Relaxed structures from a DFT study of Cl on C's site at the Si core of the basal 90° Shockley partial in SiC (P63mc)

They can include metastable forms and reference structures, such as a clean host or a free molecule. Learned potentials proposed many of the starting structures, and made any amorphous part.

The defect in the dipole's cell (C447ClSi448, charge -1), relaxed in r2SCAN:
896
Lattice="19.5527 -20.1928 -1.5565 17.7566 20.1928 1.5522 0 0 12.3107" pbc="T T T"
Si 8.976 -2.387 -0.185
Si 30.208 -7.229 -0.065
C 8.891 -5.505 -0.063
Si 24.579 -2.072 -0.105
C 17.59 -17.96 -0.012
Si 19.381 -17.338 -0.008
C 19.46 -15.447 -0.01
Si 15.942 -14.79 -0.01
Si 21.249 -14.821 -0.011
C 15.971 -12.902 -0.011
C 21.285 -12.921 -0.013
Si 14.206 -12.272 -0.011
Si 19.515 -12.286 -0.011
Si 24.855 -12.31 -0.02
C 14.204 -10.4 -0.012
C 19.519 -10.398 -0.01
C 24.864 -10.406 -0.013
Si 12.428 -9.789 -0.014
Si 17.742 -9.765 -0.011
Si 23.086 -9.754 -0.013
Si 28.427 -9.782 -0.007
C 12.41 -7.916 -0.019
C 17.714 -7.875 -0.01
C 28.426 -7.887 0.025
C 23.072 -7.849 -0.011
Si 8.883 -7.353 -0.035
Si 14.169 -7.282 -0.012
Si 19.485 -7.243 -0.011
Si 24.865 -7.198 -0.021
C 14.125 -5.407 -0.009
C 19.422 -5.355 -0.008
C 24.82 -5.287 -0.01
C 30.323 -5.306 0.043
Si 10.645 -4.888 -0.02
Si 5.414 -4.813 -0.021
Si 15.87 -4.749 -0.007
Si 21.188 -4.71 -0.011
Si 32.1 -4.71 0.002
Si 26.619 -4.607 0.026
C 10.653 -3.058 -0.01
C 5.498 -2.927 -0.019
C 15.765 -2.858 0
C 21.045 -2.814 -0.004
C 32.239 -2.785 -0.005
Si 13.984 -2.255 0.003
Si 3.8 -2.238 0.01
Si 19.245 -2.199 -0.001
C 13.779 -0.368 0.027
C 19.036 -0.311 -0.002
C 36.028 -0.3 -0.005
C 4.063 -0.346 0.071
Si 5.939 0.243 0.122
Si 11.988 0.227 0.07
C 26.598 -2.714 0.165
Si 30.577 -2.031 0.203
Si 27.148 0.573 0.394
Si 9.406 0.203 1.201
C 8.075 -3.029 1.362
Si 25.054 0.549 1.406
C 8.967 2.092 1.412
C 20.24 -17.979 1.534
C 22.123 -15.466 1.529
C 16.81 -15.429 1.527
Si 23.924 -14.85 1.522
Si 18.589 -14.805 1.527
C 13.325 -12.879 1.528
C 18.624 -12.911 1.527
C 23.954 -12.942 1.522
Si 16.858 -12.278 1.527
Si 22.181 -12.292 1.525
C 11.548 -10.409 1.527
C 16.859 -10.397 1.527
C 22.19 -10.395 1.527
C 27.535 -10.432 1.53
Si 9.772 -9.806 1.524
Si 15.084 -9.775 1.527
Si 20.41 -9.759 1.527
Si 25.761 -9.756 1.524
C 9.764 -7.942 1.511
C 15.059 -7.893 1.526
C 20.388 -7.861 1.528
C 25.758 -7.833 1.53
Si 11.529 -7.325 1.526
Si 16.821 -7.256 1.528
Si 22.169 -7.22 1.525
Si 27.551 -7.203 1.535
C 6.26 -5.456 1.515
C 11.507 -5.465 1.529
C 16.765 -5.372 1.532
C 22.113 -5.326 1.528
C 27.569 -5.271 1.543
Si 8.032 -4.878 1.457
Si 13.24 -4.787 1.529
Si 18.52 -4.726 1.531
Si 23.891 -4.657 1.517
Si 29.405 -4.668 1.532
C 2.901 -2.872 1.541
C 13.164 -2.898 1.541
C 18.394 -2.834 1.538
C 23.763 -2.76 1.504
C 29.496 -2.752 1.543
Si 6.378 -2.359 1.525
Si 11.395 -2.312 1.525
Si 16.6 -2.218 1.543
Si 21.928 -2.173 1.524
C 21.669 -0.287 1.532
C 33.389 -0.275 1.508
Si 19.879 0.328 1.541
Si 35.186 0.343 1.529
Si 29.928 0.424 1.542
C 14.377 2.175 1.55
C 19.712 2.223 1.543
Si 5.187 2.797 1.544
Si 10.752 2.755 1.514
Si 16.148 2.82 1.546
Si 21.455 2.871 1.541
Si 31.863 2.905 1.547
C 5.25 4.694 1.535
C 10.687 4.654 1.53
C 16.065 4.71 1.543
C 21.388 4.757 1.548
C 31.924 4.787 1.544
Si 7.058 5.305 1.508
Si 12.469 5.311 1.539
Si 17.834 5.355 1.543
Si 28.421 5.463 1.549
C 7.077 7.221 1.527
C 12.445 7.217 1.541
C 17.798 7.25 1.544
C 23.115 7.291 1.55
C 28.425 7.327 1.543
Si 10.655 7.848 1.538
Si 16.012 7.867 1.543
Si 21.338 7.89 1.546
Si 26.648 7.918 1.549
C 10.66 9.756 1.543
C 16.01 9.761 1.544
C 21.329 9.768 1.543
C 26.643 9.779 1.539
Si 14.229 10.395 1.542
Si 19.558 10.396 1.543
Si 24.867 10.385 1.54
C 14.261 12.304 1.548
C 19.575 12.287 1.544
C 24.867 12.252 1.535
Si 16.044 12.925 1.548
Si 21.35 12.898 1.542
C 16.109 14.823 1.548
C 21.396 14.78 1.543
Si 17.903 15.447 1.549
Si 33.179 -2.17 1.554
Si 27.673 -2.092 1.592
C 11.153 -0.423 1.591
C 1.357 -0.316 1.551
C 16.381 -0.332 1.559
Si 3.162 0.304 1.567
Si 14.564 0.283 1.583
C 3.359 2.194 1.551
C 30.087 2.305 1.561
C 24.896 2.406 1.552
Si 26.648 3.006 1.609
C 26.659 4.86 1.579
Si 23.139 5.412 1.555
C 18.024 17.346 1.555
Si 16.283 17.996 1.553
C 28.169 -0.228 1.726
C 6.75 -0.524 1.757
C 8.28 -0.529 2.472
Si 8.811 -2.359 2.905
Si 8.883 -7.34 3.045
C 8.879 -5.48 3.02
Si 10.618 -4.832 3.049
Si 24.677 -2.116 3.015
C 24.399 -0.228 3.001
C 30.835 -0.239 3.018
Si 22.542 0.361 3.046
Si 7.944 2.718 2.971
C 7.955 4.637 3.026
C 17.583 -17.961 3.066
Si 19.375 -17.338 3.069
C 19.456 -15.447 3.067
Si 15.952 -14.778 3.067
Si 21.245 -14.82 3.066
C 15.977 -12.895 3.067
C 21.283 -12.92 3.064
Si 14.209 -12.274 3.068
Si 19.513 -12.284 3.066
Si 24.856 -12.311 3.058
C 14.206 -10.403 3.067
C 19.519 -10.394 3.066
C 24.865 -10.4 3.064
Si 12.431 -9.794 3.065
Si 17.742 -9.764 3.066
Si 23.086 -9.751 3.065
Si 28.432 -9.767 3.063
C 12.416 -7.926 3.06
C 17.717 -7.873 3.067
C 23.074 -7.842 3.067
C 28.445 -7.838 3.077
Si 14.171 -7.283 3.063
Si 19.488 -7.239 3.067
Si 24.859 -7.191 3.063
Si 30.241 -7.219 3.065
C 14.128 -5.407 3.064
C 19.429 -5.35 3.07
C 24.832 -5.279 3.062
C 30.275 -5.292 3.088
Si 5.415 -4.819 3.064
Si 15.869 -4.746 3.07
Si 21.198 -4.704 3.066
Si 32.099 -4.707 3.073
Si 26.628 -4.618 3.069
C 5.504 -2.941 3.072
C 10.575 -2.938 3.055
C 15.76 -2.854 3.078
C 21.069 -2.812 3.068
C 32.211 -2.8 3.082
C 26.587 -2.682 3.076
Si 3.796 -2.248 3.08
Si 13.974 -2.249 3.085
Si 19.256 -2.2 3.073
Si 30.439 -2.106 3.097
C 3.981 -0.35 3.109
C 13.692 -0.368 3.14
C 19.033 -0.314 3.074
C 36.02 -0.3 3.078
Si 5.773 0.241 3.145
Si 0.52 0.324 3.095
Si 17.238 0.31 3.086
Si 32.579 0.37 3.056
C 6.072 2.129 3.067
C 11.66 2.117 3.085
C 17.063 2.204 3.083
C 22.344 2.252 3.081
C 32.717 2.262 3.078
Si 2.495 2.833 3.093
Si 13.45 2.78 3.089
Si 18.817 2.844 3.08
Si 24.06 2.937 3.103
Si 34.493 2.876 3.077
Si 29.271 3.008 3.096
C 13.376 4.677 3.081
C 18.736 4.732 3.082
C 24.024 4.81 3.104
C 29.298 4.858 3.084
Si 9.759 5.276 3.065
Si 15.155 5.333 3.082
Si 20.495 5.377 3.085
Si 31.069 5.441 3.083
Si 25.776 5.451 3.111
C 9.758 7.199 3.076
C 15.122 7.235 3.082
C 20.46 7.266 3.084
C 25.767 7.317 3.094
Si 7.976 7.854 3.073
Si 13.333 7.856 3.081
Si 18.681 7.878 3.082
Si 23.99 7.908 3.088
Si 29.309 7.921 3.083
C 13.336 9.758 3.083
C 18.673 9.766 3.082
C 23.983 9.774 3.081
Si 11.554 10.414 3.083
Si 16.899 10.397 3.082
Si 22.211 10.392 3.081
C 11.572 12.321 3.081
C 16.925 12.296 3.085
C 22.219 12.272 3.08
Si 13.361 12.936 3.083
Si 18.703 12.916 3.084
Si 23.992 12.868 3.073
C 13.436 14.845 3.092
C 18.763 14.807 3.086
Si 20.547 15.426 3.084
Si 15.239 15.456 3.091
C 15.367 17.361 3.094
Si 18.927 17.979 3.095
Si 11.818 0.218 3.186
C 27.523 2.383 3.151
Si 27.872 0.567 3.441
Si 8.343 0.213 4.293
C 8.061 -3.008 4.496
Si 29.972 0.551 4.471
C 8.797 2.078 4.502
C 20.239 -17.977 4.606
C 22.122 -15.464 4.603
C 16.808 -15.431 4.606
Si 18.588 -14.806 4.606
Si 23.922 -14.848 4.596
C 13.322 -12.886 4.607
C 18.624 -12.911 4.605
C 23.953 -12.939 4.596
Si 16.858 -12.278 4.606
Si 22.18 -12.291 4.601
C 11.549 -10.409 4.604
C 16.859 -10.396 4.606
C 22.19 -10.393 4.603
C 27.537 -10.415 4.599
Si 9.772 -9.807 4.599
Si 15.084 -9.773 4.605
Si 20.41 -9.757 4.605
Si 25.76 -9.75 4.602
C 9.765 -7.945 4.584
C 15.06 -7.89 4.604
C 20.39 -7.857 4.606
C 25.76 -7.826 4.606
Si 11.527 -7.323 4.589
Si 16.822 -7.255 4.606
Si 22.17 -7.217 4.606
Si 27.55 -7.18 4.612
C 6.261 -5.463 4.597
C 11.505 -5.459 4.582
C 16.766 -5.371 4.608
C 22.124 -5.32 4.606
C 27.54 -5.243 4.626
Si 8.023 -4.869 4.556
Si 13.245 -4.799 4.603
Si 18.522 -4.725 4.608
Si 23.908 -4.66 4.603
Si 29.347 -4.621 4.609
C 2.906 -2.866 4.621
C 13.176 -2.92 4.612
C 18.399 -2.833 4.61
C 23.811 -2.757 4.591
C 29.351 -2.633 4.603
Si 11.413 -2.365 4.625
Si 6.383 -2.299 4.608
Si 16.604 -2.218 4.615
Si 21.946 -2.172 4.599
Si 33.155 -2.174 4.609
C 1.375 -0.317 4.641
C 16.395 -0.332 4.623
C 21.684 -0.289 4.58
C 33.379 -0.279 4.607
Si 14.59 0.285 4.64
Si 19.884 0.327 4.601
Si 35.176 0.341 4.617
Si 25.109 0.389 4.599
C 3.374 2.188 4.634
C 14.393 2.178 4.623
C 19.712 2.222 4.617
C 24.951 2.291 4.633
C 30.141 2.399 4.623
Si 10.683 2.683 4.598
Si 5.207 2.782 4.627
Si 16.156 2.823 4.621
Si 21.455 2.866 4.618
Si 31.893 2.943 4.618
C 10.655 4.614 4.61
C 5.257 4.684 4.615
C 16.068 4.713 4.62
C 21.387 4.754 4.622
C 31.942 4.813 4.619
Si 7.065 5.291 4.589
Si 12.451 5.293 4.616
Si 17.836 5.356 4.62
Si 23.134 5.42 4.63
Si 28.421 5.452 4.633
C 7.078 7.213 4.606
C 12.435 7.211 4.618
C 17.798 7.252 4.621
C 23.111 7.295 4.626
C 28.424 7.32 4.624
Si 10.651 7.851 4.614
Si 16.012 7.869 4.62
Si 21.336 7.892 4.623
Si 26.648 7.917 4.628
C 10.658 9.763 4.62
C 16.009 9.763 4.621
C 21.328 9.769 4.62
C 26.643 9.777 4.617
Si 14.229 10.4 4.62
Si 19.557 10.396 4.621
Si 24.868 10.387 4.618
C 14.258 12.307 4.623
C 19.576 12.286 4.622
C 24.868 12.256 4.612
Si 16.044 12.925 4.624
Si 21.349 12.897 4.62
C 16.112 14.822 4.628
C 21.396 14.779 4.621
Si 17.905 15.448 4.628
C 18.026 17.348 4.634
Si 16.281 17.994 4.635
Si 27.369 -2.061 4.674
C 6.598 -0.404 4.687
Si 3.191 0.299 4.667
Si 26.662 2.974 4.68
C 26.659 4.837 4.652
C 11.022 -0.537 4.835
C 26.892 -0.225 4.8
C 9.482 -0.557 5.513
Si 8.976 -2.387 5.97
C 17.59 -17.96 6.14
Si 19.381 -17.337 6.145
C 19.46 -15.447 6.144
Si 15.942 -14.79 6.144
Si 21.248 -14.82 6.143
C 15.971 -12.902 6.144
C 21.285 -12.92 6.141
Si 14.206 -12.272 6.144
Si 19.515 -12.284 6.143
Si 24.854 -12.309 6.134
C 14.204 -10.4 6.143
C 19.52 -10.394 6.143
C 24.864 -10.399 6.139
Si 12.428 -9.789 6.142
Si 17.743 -9.763 6.144
Si 23.085 -9.751 6.142
Si 28.432 -9.767 6.14
C 12.41 -7.916 6.136
C 17.717 -7.872 6.144
C 23.073 -7.842 6.144
C 28.444 -7.836 6.144
Si 8.883 -7.353 6.12
Si 14.169 -7.282 6.143
Si 19.489 -7.238 6.145
Si 24.858 -7.191 6.148
Si 30.241 -7.218 6.149
C 8.89 -5.505 6.092
C 14.125 -5.407 6.145
C 19.43 -5.35 6.145
C 30.272 -5.29 6.132
Si 10.644 -4.888 6.136
Si 5.414 -4.813 6.134
Si 15.87 -4.749 6.147
Si 21.199 -4.703 6.145
Si 32.092 -4.699 6.145
C 10.652 -3.058 6.146
C 5.499 -2.927 6.136
C 21.072 -2.808 6.137
C 32.189 -2.78 6.136
Si 19.257 -2.199 6.146
Si 30.395 -2.101 6.097
C 24.228 -0.254 6.105
C 36.031 -0.302 6.147
C 30.655 -0.206 6.074
Si 22.48 0.351 6.132
Si 32.511 0.379 6.12
C 11.686 2.118 6.141
Si 7.955 2.721 6.09
C 7.959 4.639 6.125
Si 9.759 5.28 6.144
Si 7.976 7.86 6.146
C 24.828 -5.278 6.154
Si 26.623 -4.617 6.192
C 15.763 -2.858 6.153
C 26.574 -2.681 6.25
Si 13.983 -2.255 6.156
Si 3.801 -2.238 6.166
Si 24.63 -2.115 6.181
C 13.778 -0.368 6.181
C 4.064 -0.346 6.226
C 19.043 -0.312 6.15
Si 11.988 0.227 6.225
Si 0.516 0.325 6.166
Si 17.233 0.31 6.164
C 6.102 2.138 6.183
C 17.06 2.203 6.162
C 22.338 2.25 6.154
C 32.705 2.262 6.155
C 27.512 2.357 6.232
Si 2.492 2.836 6.166
Si 13.462 2.793 6.152
Si 18.818 2.841 6.158
Si 24.059 2.936 6.158
Si 34.489 2.873 6.157
Si 29.262 2.957 6.175
C 13.38 4.685 6.155
C 18.735 4.73 6.159
C 24.022 4.808 6.16
C 29.291 4.827 6.17
Si 15.157 5.337 6.156
Si 20.495 5.375 6.161
Si 25.777 5.444 6.184
Si 31.062 5.43 6.16
C 9.758 7.204 6.152
C 15.123 7.238 6.158
C 20.46 7.264 6.161
C 25.767 7.313 6.169
Si 13.332 7.857 6.155
Si 18.681 7.878 6.16
Si 23.991 7.906 6.164
Si 29.309 7.922 6.161
C 13.335 9.76 6.158
C 18.673 9.765 6.16
C 23.984 9.773 6.157
Si 11.554 10.411 6.158
Si 16.899 10.397 6.16
Si 22.211 10.391 6.159
C 11.578 12.328 6.163
C 16.925 12.295 6.162
C 22.22 12.271 6.158
Si 13.372 12.94 6.164
Si 18.704 12.916 6.161
Si 23.993 12.866 6.153
C 13.432 14.846 6.167
C 18.766 14.807 6.164
Si 20.549 15.429 6.163
Si 15.238 15.46 6.166
C 15.359 17.364 6.169
Si 18.933 17.98 6.174
Si 5.939 0.243 6.277
Si 27.158 0.537 6.537
Si 9.406 0.203 7.357
C 8.075 -3.029 7.518
Si 8.032 -4.878 7.612
C 33.39 -0.273 7.648
Si 25.056 0.538 7.572
C 8.968 2.091 7.568
C 20.24 -17.978 7.688
C 22.123 -15.466 7.684
C 16.812 -15.426 7.682
Si 23.924 -14.85 7.676
Si 18.59 -14.803 7.682
C 13.326 -12.879 7.684
C 18.625 -12.91 7.681
C 23.954 -12.942 7.675
Si 16.859 -12.278 7.681
Si 22.181 -12.292 7.679
C 11.549 -10.409 7.682
C 16.859 -10.397 7.681
C 22.19 -10.395 7.68
C 27.535 -10.432 7.669
Si 9.772 -9.807 7.679
Si 15.084 -9.775 7.682
Si 20.41 -9.759 7.682
Si 25.761 -9.756 7.679
C 9.764 -7.942 7.667
C 15.059 -7.894 7.68
C 20.387 -7.862 7.684
C 25.758 -7.833 7.682
Si 11.529 -7.325 7.681
Si 16.821 -7.256 7.683
Si 22.167 -7.222 7.686
Si 27.55 -7.201 7.69
C 6.26 -5.457 7.671
C 11.507 -5.465 7.684
C 16.764 -5.373 7.685
C 22.11 -5.328 7.685
C 27.565 -5.264 7.711
Si 13.24 -4.787 7.684
Si 18.519 -4.726 7.684
Si 23.886 -4.662 7.696
Si 29.404 -4.666 7.69
C 2.902 -2.872 7.696
C 13.164 -2.898 7.696
C 18.392 -2.834 7.681
C 23.752 -2.767 7.698
C 29.486 -2.749 7.68
Si 6.378 -2.359 7.681
Si 11.395 -2.312 7.68
Si 16.599 -2.218 7.692
Si 21.923 -2.176 7.687
Si 33.184 -2.169 7.652
C 11.153 -0.423 7.746
C 1.357 -0.316 7.705
C 16.38 -0.332 7.711
C 21.672 -0.29 7.683
Si 3.163 0.304 7.722
Si 14.564 0.283 7.736
Si 19.88 0.327 7.693
Si 35.187 0.344 7.674
Si 29.921 0.425 7.661
C 3.359 2.194 7.705
C 14.377 2.176 7.704
C 19.714 2.223 7.696
C 30.086 2.305 7.712
C 24.905 2.396 7.711
Si 5.187 2.797 7.699
Si 10.752 2.755 7.67
Si 16.148 2.82 7.7
Si 21.457 2.868 7.695
Si 31.863 2.905 7.697
C 5.25 4.694 7.69
C 10.687 4.655 7.685
C 16.064 4.711 7.697
C 21.389 4.755 7.699
C 31.923 4.786 7.698
C 26.662 4.85 7.733
Si 7.058 5.304 7.662
Si 12.468 5.313 7.694
Si 17.834 5.355 7.697
Si 23.139 5.411 7.705
Si 28.422 5.46 7.707
C 7.075 7.22 7.678
C 12.443 7.222 7.695
C 17.796 7.251 7.698
C 23.115 7.29 7.701
C 28.425 7.325 7.7
Si 10.653 7.85 7.692
Si 16.011 7.868 7.698
Si 21.338 7.89 7.699
Si 26.648 7.917 7.705
C 10.658 9.763 7.695
C 16.009 9.762 7.699
C 21.329 9.768 7.698
C 26.644 9.778 7.694
Si 14.229 10.398 7.699
Si 19.558 10.396 7.699
Si 24.867 10.384 7.696
C 14.258 12.304 7.701
C 19.576 12.287 7.7
C 24.867 12.252 7.69
Si 16.044 12.924 7.701
Si 21.35 12.898 7.697
C 16.113 14.821 7.701
C 21.396 14.78 7.698
Si 17.905 15.446 7.703
C 18.028 17.345 7.708
Si 16.287 17.994 7.701
Si 27.657 -2.088 7.776
Si 26.658 2.993 7.764
C 6.75 -0.524 7.913
C 28.167 -0.232 7.901
C 8.28 -0.529 8.627
Si 30.628 -2.033 8.979
Si 8.811 -2.359 9.061
C 30.863 -0.215 9.142
Si 7.944 2.718 9.126
C 17.587 -17.957 9.221
Si 19.378 -17.336 9.224
C 19.458 -15.445 9.222
Si 15.953 -14.777 9.222
Si 21.247 -14.819 9.221
C 15.978 -12.895 9.222
C 21.284 -12.92 9.219
Si 14.209 -12.274 9.223
Si 19.514 -12.286 9.22
Si 24.857 -12.312 9.212
C 14.206 -10.403 9.222
C 19.518 -10.398 9.22
C 24.866 -10.406 9.216
Si 12.431 -9.794 9.22
Si 17.741 -9.766 9.221
Si 23.086 -9.756 9.22
Si 28.427 -9.782 9.209
C 12.416 -7.926 9.214
C 17.713 -7.876 9.222
C 23.072 -7.85 9.222
C 28.425 -7.887 9.195
Si 8.883 -7.34 9.201
Si 14.171 -7.284 9.218
Si 19.484 -7.244 9.223
Si 24.864 -7.202 9.233
C 8.879 -5.481 9.175
C 14.128 -5.408 9.219
C 19.419 -5.357 9.223
C 24.818 -5.292 9.225
C 30.325 -5.304 9.176
Si 5.415 -4.819 9.22
Si 10.618 -4.832 9.204
Si 15.87 -4.747 9.224
Si 21.185 -4.712 9.224
Si 32.107 -4.717 9.214
Si 26.61 -4.611 9.243
C 5.503 -2.941 9.228
C 10.575 -2.938 9.211
C 15.762 -2.854 9.231
C 21.034 -2.819 9.209
C 32.264 -2.804 9.217
C 26.547 -2.693 9.184
Si 3.795 -2.248 9.235
Si 13.975 -2.249 9.239
Si 19.239 -2.2 9.22
C 19.027 -0.314 9.224
C 36.019 -0.298 9.229
C 24.36 -0.206 9.16
Si 0.52 0.324 9.248
Si 17.236 0.311 9.239
Si 22.526 0.367 9.205
Si 32.607 0.389 9.198
C 6.072 2.129 9.222
C 11.66 2.117 9.24
C 17.061 2.204 9.236
C 22.334 2.258 9.237
C 32.724 2.271 9.23
Si 2.495 2.833 9.247
Si 13.45 2.78 9.244
Si 18.815 2.844 9.233
Si 34.499 2.882 9.231
C 7.955 4.637 9.18
C 13.376 4.677 9.235
C 18.735 4.732 9.235
C 29.302 4.855 9.242
Si 9.759 5.276 9.219
Si 15.155 5.333 9.237
Si 20.494 5.378 9.237
Si 31.07 5.441 9.238
C 9.758 7.199 9.229
C 15.123 7.235 9.237
C 20.46 7.267 9.237
C 25.767 7.316 9.247
Si 7.976 7.853 9.22
Si 13.333 7.856 9.237
Si 18.681 7.878 9.237
Si 23.99 7.907 9.241
Si 29.309 7.921 9.238
C 13.336 9.758 9.238
C 18.673 9.766 9.237
C 23.983 9.773 9.235
Si 11.554 10.415 9.235
Si 16.899 10.397 9.238
Si 22.211 10.391 9.236
C 11.572 12.322 9.244
C 16.925 12.296 9.239
C 22.219 12.271 9.236
Si 13.361 12.936 9.24
Si 18.704 12.916 9.239
Si 23.992 12.868 9.229
C 13.436 14.844 9.233
C 18.763 14.807 9.242
Si 20.547 15.426 9.24
Si 15.24 15.455 9.238
C 15.37 17.361 9.236
Si 18.928 17.979 9.249
Si 30.208 -7.228 9.28
Si 24.625 -2.097 9.279
C 13.693 -0.368 9.294
C 3.98 -0.35 9.265
Si 5.772 0.241 9.301
Si 11.818 0.218 9.341
C 27.531 2.384 9.31
Si 24.052 2.945 9.257
Si 29.274 3.003 9.253
C 24.02 4.817 9.252
Si 25.775 5.449 9.264
Si 27.884 0.569 9.61
Si 8.343 0.213 10.448
Si 29.986 0.535 10.627
C 9.765 -7.945 10.739
Si 11.528 -7.323 10.745
C 11.506 -5.459 10.737
Si 8.023 -4.869 10.711
C 8.061 -3.008 10.651
C 23.645 -2.829 10.737
Cl 29.363 -2.526 10.741
C 21.661 -0.294 10.735
C 8.797 2.078 10.657
Si 7.065 5.292 10.742
C 20.239 -17.976 10.763
C 22.123 -15.464 10.758
C 16.81 -15.429 10.762
Si 18.59 -14.805 10.762
Si 23.923 -14.848 10.752
C 13.323 -12.886 10.762
C 18.625 -12.911 10.761
C 23.954 -12.941 10.752
Si 16.859 -12.278 10.762
Si 22.181 -12.293 10.757
C 11.549 -10.409 10.759
C 16.858 -10.397 10.762
C 22.189 -10.397 10.759
C 27.537 -10.426 10.754
Si 9.772 -9.807 10.754
Si 15.084 -9.773 10.76
Si 20.407 -9.764 10.76
Si 25.76 -9.752 10.757
C 15.058 -7.891 10.759
C 20.38 -7.872 10.761
C 25.765 -7.848 10.761
Si 16.821 -7.256 10.761
Si 22.158 -7.237 10.762
Si 27.605 -7.195 10.767
C 6.261 -5.463 10.752
C 16.763 -5.373 10.763
C 22.093 -5.356 10.763
Si 29.344 -5.379 10.766
C 27.471 -5.256 10.782
Si 13.246 -4.799 10.758
Si 18.518 -4.727 10.764
Si 23.863 -4.689 10.76
C 2.903 -2.866 10.776
C 13.178 -2.919 10.768
C 18.395 -2.834 10.766
Si 11.414 -2.365 10.781
Si 6.382 -2.299 10.764
Si 16.602 -2.218 10.771
Si 21.882 -2.193 10.751
Si 33.178 -2.154 10.763
C 6.598 -0.404 10.842
C 1.372 -0.316 10.796
C 16.394 -0.332 10.778
C 33.384 -0.265 10.761
Si 3.19 0.299 10.822
Si 14.589 0.285 10.795
Si 19.873 0.328 10.756
Si 35.185 0.346 10.772
Si 25.065 0.426 10.76
C 3.373 2.188 10.789
C 14.392 2.178 10.778
C 19.704 2.223 10.771
C 24.925 2.33 10.787
C 30.149 2.385 10.781
Si 10.683 2.683 10.753
Si 5.207 2.783 10.782
Si 16.156 2.823 10.775
Si 21.445 2.875 10.772
Si 31.898 2.943 10.776
Si 26.651 2.977 10.834
C 10.655 4.614 10.765
C 5.258 4.684 10.77
C 16.069 4.711 10.774
C 21.384 4.761 10.776
C 26.658 4.842 10.806
C 31.943 4.812 10.775
Si 12.452 5.291 10.771
Si 17.837 5.356 10.775
Si 23.132 5.424 10.783
Si 28.421 5.452 10.788
C 7.08 7.213 10.758
C 12.437 7.206 10.772
C 17.799 7.251 10.776
C 23.111 7.298 10.78
C 28.425 7.32 10.779
Si 10.653 7.848 10.769
Si 16.013 7.867 10.775
Si 21.336 7.893 10.777
Si 26.649 7.917 10.783
C 10.66 9.756 10.771
C 16.01 9.762 10.776
C 21.327 9.77 10.775
C 26.643 9.777 10.772
Si 14.23 10.397 10.777
Si 19.557 10.396 10.776
Si 24.868 10.386 10.773
C 14.261 12.307 10.776
C 19.575 12.287 10.777
C 24.868 12.256 10.767
Si 16.044 12.926 10.777
Si 21.349 12.897 10.775
C 16.109 14.824 10.781
C 21.395 14.779 10.777
Si 17.903 15.449 10.782
C 18.024 17.349 10.787
Si 16.28 17.997 10.783
Si 26.525 -1.861 10.851
C 11.023 -0.537 10.991
C 26.857 -0.072 10.971
C 9.482 -0.557 11.668
Si 7.955 2.722 12.245
C 24.184 -0.21 12.264
C 30.694 -0.189 12.259
Si 0.515 0.326 12.323
Si 17.23 0.31 12.321
Si 22.451 0.369 12.285
Si 32.54 0.396 12.289
C 6.102 2.138 12.338
C 11.686 2.117 12.296
C 17.058 2.203 12.318
C 22.32 2.265 12.307
C 32.713 2.27 12.314
Si 2.493 2.836 12.322
Si 13.462 2.792 12.308
Si 18.815 2.841 12.314
Si 34.495 2.878 12.315
Si 24.043 2.952 12.31
Si 29.262 2.956 12.334
C 7.959 4.639 12.28
C 13.381 4.683 12.311
C 18.735 4.73 12.315
C 24.017 4.82 12.319
C 29.294 4.826 12.324
Si 9.76 5.279 12.299
Si 15.159 5.334 12.312
Si 20.495 5.376 12.317
Si 25.775 5.449 12.338
Si 31.063 5.43 12.316
C 9.759 7.2 12.307
C 15.127 7.232 12.313
C 20.461 7.266 12.317
C 25.767 7.316 12.324
Si 13.338 7.848 12.311
Si 7.978 7.858 12.301
Si 18.681 7.878 12.316
Si 23.99 7.906 12.32
Si 29.31 7.923 12.315
C 13.343 9.744 12.313
C 18.673 9.766 12.315
C 23.983 9.773 12.313
Si 11.564 10.393 12.313
Si 16.899 10.397 12.316
Si 22.211 10.391 12.314
C 11.615 12.284 12.318
C 16.923 12.297 12.317
C 22.219 12.271 12.313
Si 13.373 12.93 12.319
Si 18.703 12.917 12.317
Si 23.993 12.865 12.308
C 13.43 14.85 12.322
C 18.763 14.808 12.319
Si 20.547 15.429 12.318
Si 15.237 15.462 12.321
C 15.364 17.367 12.324
Si 18.929 17.98 12.33
C 27.508 2.383 12.395
